Computed values

| formula | space group | system | theory | remark | nearest-neighbor Rh-O distance (charge state +5) [Å] | displacement of Rh from the lattice site in charge state +5 [Å] |
|---|---|---|---|---|---|---|
| rhombohedral BaTiO3 | R3m | Rh on Ti's site | HSE06 | this charge state isn't settled | 1.81 | 0.08 |